Calculated properties

formula & symmetry & method & result \\
\hline
ScPtSi & Pnma & r2SCAN & formation energy per atom -1.27 eV atom⁻¹ \\
PtUO$_{4}$ & P2$_{1}$/c & r2SCAN & compression modulus 115 GPa \\